DFT results

CsSnSb in P3m1 / PET-MAD-S 1.6 (machine-learned potential) / average volume per atom 42 Å3/atom
scheelite-type BaWO4 in I41/a / PET-OMat-S (machine-learned potential) / average volume per atom 18 Å3/atom
YVSe<sub>4</sub> in I4<sub>1</sub>/amd / DFT (LDA) / average volume per atom 26 Å3/atom
PdAu<sub>3</sub> in I4/mmm / DFT (r2SCAN) / average volume per atom 17 Å3/atom
ZnSnSe in P3m1 / MS-PBEl / average volume per atom 22 Å3/atom
delafossite PdCoO<sub>2</sub> / optB88-vdW / average volume per atom 11 Å3/atom
LaAgCdSb<sub>2</sub> in P3m1, pressurized to 2 GPa / PET-OMat-S+D3(BJ) (machine-learned potential) / average volume per atom 27 Å3/atom
ZrAl3-type Pd<sub>3</sub>In in I4/mmm, biaxially strained by +2% in the (100) plane / optB86b-vdW / average volume per atom 16 Å3/atom
Y2CuAgSn in Pm / DFT (r2SCAN) / average volume per atom 23 Å3/atom
YPd<sub>2</sub>ZnGa<sub>2</sub> in P-3m1 / r2SCAN+SOC / average volume per atom 18 Å3/atom
HfZr3C in Pm-3m / DFT (r2SCAN) / average volume per atom 20 Å3/atom
CsKCd2SPo2 in Cm / hybrid DFT (HSE06) / average volume per atom 38 Å3/atom
ordered Ge<sub>0.625</sub>Si<sub>0.375</sub> in Pm, biaxially strained by +1.2% in the (001) plane / r2SCAN+rVV10 / average volume per atom 22 Å3/atom
Mn<sub>2</sub>B<sub>2</sub>Si in Cmmm, biaxially strained by -0.8% in the (001) plane / r2SCAN+rVV10 / average volume per atom 8 Å3/atom
BaAg3Sn in Fmm2 / optPBE-vdW / average volume per atom 27 Å3/atom
HfSeH<sub>2</sub> in Pmn2<sub>1</sub>, ε_[100] = -2%, uniaxial / r2SCAN+SOC / average volume per atom 12 Å3/atom